DFT results

* InCl (Cmcm), (001) surface, 13.4 Å film: HSE06@PBE theoretical VBM–CBM gap 2.31 eV
* wurtzite MgSe (P63mc), (11-20) surface, 4.2 Å film: HSE06@PBE theoretical VBM–CBM gap 4.01 eV [experiment: bulk MgSe (zinc blende, F-43m): band gap 4.05 eV (300 K)]